Calculated properties

Compound & Symmetry & Method & Result \\
\hline
SrMgPd$_{2}$In$_{4}$ & Amm2 & r²SCAN & free-carrier plasma energy without interband screening 4.65 eV; lowest principal unscreened plasma frequency 4.12 eV; lowest volume plasmon energy E$_{p}$ 11.40 eV; plasmonic figure of merit −ε′/ε″ at 633 nm 0.42; solar absorptance of an opaque sample 35 %; luminous transmittance of a 10 nm thick film 25 % \\
Ta$_{4}$MoAs$_{4}$ & I4/m & r²SCAN & free-carrier plasma energy without interband screening 2.70 eV; lowest principal unscreened plasma frequency 2.58 eV; lowest volume plasmon energy E$_{p}$ 21.78 eV; solar absorptance of an opaque sample 47 %; luminous transmittance of a 10 nm thick film 25 %; hyperbolic spectral bandwidth Δ(ħω) 0.00 eV \\